{"compound": "Pt7Ni", "space_group": "I4/mmm", "method": "GGA-PBEsol", "remark": "not the ground state", "D(E) averaged from about 0.4 eV below to about 0.4 eV above E_F [states/eV per atom]": 1.562, "largest local spin magnetic moment μ_spin [Bohr magnetons]": 0.585, "maximum zone-centre vibrational frequency of the computational cell [cm-1]": 214.1}
{"compound": "tetragonal V₂Ir₃Zn", "space_group": "P4/mmm, No. 123", "system": "constrained to the V₂Au₃Zn lattice", "method": "GGA-PBEsol", "D(E) averaged from about 0.4 eV below to about 0.4 eV above E_F [states/eV per atom]": 0.991}
{"compound": "orthorhombic NbCoGe", "space_group": "Pnma, No. 62", "method": "GGA-PBEsol", "D(E) averaged from about 0.4 eV below to about 0.4 eV above E_F [states/eV per atom]": 0.612}
{"compound": "Hf3ZrSb2As2", "space_group": "P3m1", "method": "optPBE-vdW", "D(E) averaged from about 0.4 eV below to about 0.4 eV above E_F [states/eV per atom]": 0.294}
{"compound": "AgAu7CuSn2", "space_group": "Cm", "system": "-1.5% uniaxial strain along [100]", "method": "GGA-PBEsol", "D(E) averaged from about 0.4 eV below to about 0.4 eV above E_F [states/eV per atom]": 0.316, "elastic strain energy [meV per atom]": 0.503, "σ (uniaxial, tension positive) [GPa]": -0.598}
{"compound": "ZrSn3S6Te2", "space_group": "P3m1", "method": "r2SCAN-L", "D(E) averaged from about 0.4 eV below to about 0.4 eV above E_F [states/eV per atom]": 0.202}
{"compound": "Mn2Ge", "space_group": "P63/mmc", "system": "spins alternating (11-20) planes", "method": "HSE12s", "D(E) averaged from about 0.4 eV below to about 0.4 eV above E_F [states/eV per atom]": 0.250, "largest local spin magnetic moment μ_spin [Bohr magnetons]": 4.046}
{"compound": "TiNbCo2Cu", "space_group": "Ama2", "method": "HSE", "D(E) averaged from about 0.4 eV below to about 0.4 eV above E_F [states/eV per atom]": 0.507}
{"compound": "tetragonal SrLaCu₂Ge₁₂", "space_group": "I4/mmm, No. 139", "system": "+1% (100) biaxial strain, out-of-plane dimension fixed", "method": "GAM", "D(E) averaged from about 0.4 eV below to about 0.4 eV above E_F [states/eV per atom]": 0.443}
{"compound": "cubic YGa₁₂", "space_group": "Fm3̄m, No. 225", "method": "SCAN", "D(E) averaged from about 0.4 eV below to about 0.4 eV above E_F [states/eV per atom]": 0.198}
{"compound": "monoclinic HfZrVTe₆", "space_group": "Cm, No. 8", "system": "AFM, alternating (010) planes", "method": "rVV10", "D(E) averaged from about 0.4 eV below to about 0.4 eV above E_F [states/eV per atom]": 0.540, "largest local spin magnetic moment μ_spin [Bohr magnetons]": 1.638}
{"compound": "rhombohedral Pb₄P₅N₃", "space_group": "R3, No. 146", "method": "OFR2", "D(E) averaged from about 0.4 eV below to about 0.4 eV above E_F [states/eV per atom]": 0.339}
{"compound": "trigonal HfZr₃STe₇", "space_group": "P3m1, No. 156", "system": "at p = 6 GPa", "method": "HSE06+D3(BJ)", "D(E) averaged from about 0.4 eV below to about 0.4 eV above E_F [states/eV per atom]": 0.223}
{"compound": "Ti4Ag3Au5", "space_group": "I4mm", "system": "I4mm order with 60% unlike pairs", "method": "r²SCAN", "D(E) averaged from about 0.4 eV below to about 0.4 eV above E_F [states/eV per atom]": 0.400, "energy relative to the Imm2 ordering [meV per atom]": 1.620}
{"compound": "orthorhombic Ni₂MnFe", "space_group": "Pmm2, No. 25", "method": "r²SCAN", "D(E) averaged from about 0.4 eV below to about 0.4 eV above E_F [states/eV per atom]": 0.747, "spin polarisation in the vicinity of the Fermi level [%]": -27.57, "largest local spin magnetic moment μ_spin [Bohr magnetons]": 3.300}
{"compound": "cubic Mn₂₃C₆", "space_group": "Fm3̄m, No. 225", "system": "at p = 1.5 GPa", "method": "GGA-PBEsol", "remark": "doubtful", "D(E) averaged from about 0.4 eV below to about 0.4 eV above E_F [states/eV per atom]": 1.111, "spin polarisation in the vicinity of the Fermi level [%]": 6.73, "largest local spin magnetic moment μ_spin [Bohr magnetons]": 1.772}
{"compound": "tetragonal La₃Ni₂N₆", "space_group": "I4/mmm, No. 139", "method": "vdW-DF-C09", "remark": "doubtful: the average over energy may be far from the value at the Fermi level itself, and can even change the other way", "D(E) averaged from about 0.4 eV below to about 0.4 eV above E_F [states/eV per atom]": 0.679}
{"compound": "monoclinic Ni₄AgPdSn₈", "space_group": "C2/m, No. 12", "system": "-3% isotropic strain within the (001) plane", "method": "HSE", "D(E) averaged from about 0.4 eV below to about 0.4 eV above E_F [states/eV per atom]": 0.268, "average in-plane stress (tensile positive) [GPa]": -5.323}
{"compound": "orthorhombic Mn₃FeCo₂Ni₆", "space_group": "Pmm2, No. 25", "system": "+2% isotropic strain within the (001) plane", "method": "HISS", "D(E) averaged from about 0.4 eV below to about 0.4 eV above E_F [states/eV per atom]": 0.333, "spin polarisation in the vicinity of the Fermi level [%]": -46.83, "largest local spin magnetic moment μ_spin [Bohr magnetons]": 3.933}
{"compound": "La3TiSb5", "space_group": "P63/mcm", "method": "HSE", "remark": "doubtful", "D(E) averaged from about 0.4 eV below to about 0.4 eV above E_F [states/eV per atom]": 0.247}
{"compound": "trigonal Ag₈CuSn₃", "space_group": "P3m1, No. 156", "system": "at p = 2 GPa", "method": "OFR2", "remark": "doubtful", "D(E) averaged from about 0.4 eV below to about 0.4 eV above E_F [states/eV per atom]": 0.354}
{"compound": "Ca4PtAg", "space_group": "C2/c", "method": "rMS-RPBEl", "D(E) averaged from about 0.4 eV below to about 0.4 eV above E_F [states/eV per atom]": 0.610}
{"compound": "ZrTiSi", "space_group": "Pnma", "method": "r²SCAN", "D(E) averaged from about 0.4 eV below to about 0.4 eV above E_F [states/eV per atom]": 0.874}
{"compound": "sigma-phase Ta₂Al", "system": "+3.6% isotropic strain within the (110) plane", "method": "r²SCAN", "D(E) averaged from about 0.4 eV below to about 0.4 eV above E_F [states/eV per atom]": 0.599, "elastic strain energy [meV per atom]": 44.51, "average in-plane stress (tensile positive) [GPa]": 10.88}
{"compound": "ScB12", "space_group": "Fm-3m", "method": "WC", "D(E) averaged from about 0.4 eV below to about 0.4 eV above E_F [states/eV per atom]": 0.080}
{"compound": "rhombohedral InCuS", "space_group": "R3̄m, No. 166", "method": "GGA-PBEsol", "remark": "doubtful: the k-mesh, or the interpolation on it, may be too coarse", "D(E) averaged from about 0.4 eV below to about 0.4 eV above E_F [states/eV per atom]": 0.349}
{"compound": "trigonal V₆CrGe", "space_group": "P3̄, No. 147", "method": "GGA-PBEsol", "D(E) averaged from about 0.4 eV below to about 0.4 eV above E_F [states/eV per atom]": 1.058, "energy relative to the Pm3̄ ordering [meV per atom]": -5.930}
{"compound": "rhombohedral Cu₇S₅SeTe", "space_group": "R3m, No. 160", "system": "at p = 3 GPa", "method": "GGA-PBEsol", "D(E) averaged from about 0.4 eV below to about 0.4 eV above E_F [states/eV per atom]": 0.698}
{"compound": "Ti2MoWAg6Al6", "space_group": "Fmmm", "system": "+2.4% uniaxial strain along [010]", "method": "GGA-PBEsol", "D(E) averaged from about 0.4 eV below to about 0.4 eV above E_F [states/eV per atom]": 0.694, "elastic strain energy [meV per atom]": 3.417, "σ (uniaxial, tension positive) [GPa]": 2.849}
{"compound": "NbW3Se7Te", "space_group": "P3m1", "system": "+3% uniaxial strain along [1-100]", "method": "HSE12", "D(E) averaged from about 0.4 eV below to about 0.4 eV above E_F [states/eV per atom]": 0.169}
{"compound": "tetragonal Pd₈CoCuIn₆", "space_group": "I4/mmm, No. 139", "method": "SOGGA", "D(E) averaged from about 0.4 eV below to about 0.4 eV above E_F [states/eV per atom]": 0.542, "spin polarisation in the vicinity of the Fermi level [%]": -34.12, "largest local spin magnetic moment μ_spin [Bohr magnetons]": 1.869}
{"compound": "Pd6AlSn", "space_group": "Amm2", "method": "r²SCAN", "D(E) averaged from about 0.4 eV below to about 0.4 eV above E_F [states/eV per atom]": 0.611}